First-principles data

ωB97M-V/SMD//B3LYP-D4 with no outer waters gives aqueous [AsO(PO4)(OH)]³⁻ (trigonal pyramidal, singlet, ligand bound by 1 phosphoryl O; ligand, in any protonation state: phosphate) an As IAO atomic charge of 1.23 e, a total IAO charge on coordinated PO4 of -2.46 e, an intrinsic atomic orbital (IAO) partial charge of the oxo ligand of -1.17 e, a sum of IAO atomic charges over the OH ligand of -0.59 e and a partial charge on the most positive H atom from intrinsic atomic orbital analysis of 0.361 e.